Calculated properties

Task: estimate the HSE06 result for oxygen interstitial near the heterointerface of an amorphous HfO2 film on amorphous InGaZnO4 (5.9 Å into the amorphous InGaZnO4 from interface 2, bonded to 1 In + 1 O + 1 Zn at charge 0, bonded to 1 Ga + 1 In + 1 Zn at charge -2, Fermi level at the VBM of amorphous InGaZnO4, against O2 molecules) (remark: one site in one model; not checked against measurements).
Answer: defect formation energy in charge state 0 0.85 eV

Q: What does HISS give for O interstitial in an amorphous In-Zn mixed oxide (In:Zn = 1:1 by moles of metal) (at a site where it rests at charge 0 as a peroxide ion, with O bonded to Zn at 1.99 Å, In at 2.13 Å, Zn at 2.46 Å, and O bonded to Zn at 1.94 Å, In at 2.42 Å, Fermi level at the conduction band minimum, against ½O2) (remark: a learned potential made the glass; not checked against measurements, and a related check on crystals missed; a single hole may be bound too weakly; one site in one model; a lower form of another sort isn't counted)?
A: The formation energy in charge state -1 is -0.04 eV.

Task: estimate the optB88-vdW//rev-vdW-DF2 result for CHC(O)CCO/Ir(100) (remark: the same calculation in rev-vdW-DF2 missed its lab check).
Answer: formation energy taking CH4(g), H2O(g) and H2(g) as reference states 4.82 eV

Task: estimate the rev-vdW-DF2 result for HfH(NH2)F adsorbed on Hf/N-terminated HfN(100) (remark: this method missed its lab check).
Answer: E_form using solid Hf and HF, NH3 and H2 gases as references -3.99 eV